zircon LuVO₄, +1% uniaxial deformation along [110], cell otherwise fixed; GGA-PBEsol; conduction-band effective mass 1.10 m_0
Fe₄CoIn₂ (space group R-3m); GGA-PBEsol; magnetic moment per atom 1.4 μ_B/atom
Y₃Cu₄Ge₄ (space group Immm), under uniaxial strain of +3% in the [001] direction; PET-OMat-S (machine-learned potential); average volume per atom 18 Å^3/atom
β-Li₃PO₄, -3% uniaxial deformation along [100], cell otherwise fixed; DFT-LDA; E_strained − E_unstrained 3.817 meV per atom; tension-positive uniaxial stress -4.610 GPa
In₄Al₂P₅As (space group P3m1), biaxially strained by +0.8% in the (0001) plane; HSEsol; calculated bandgap 1.5 eV
MgTe (space group F-43m), +1% biaxial strain in the (110) plane; PET-MAD-S 1.6 (machine-learned potential); E_strained − E_unstrained 1.265 meV per atom; avg. in-plane stress (+ = tension) 0.574 GPa
MgAg2MnO4 (space group P2/m), -2.25% biaxial strain in the (001) plane, other dimensions held; HSE; average nearest-neighbor distance 1.946 Å; minimum distance from Ag to its nearest neighbors 2.060 Å; longest Ag–X distance (X = first-shell neighbor) 2.078 Å
Zn₃Pb₅Se₄Te₄ (space group Cm); GGA-PBEsol; ΔEf -0.3 eV atom⁻¹